Calculated properties

Calculations on Sc2TeSe (R3m, No. 160) with RPA@r2SCAN yield an energy relative to the P63/mmc structure of 39.14 meV/atom.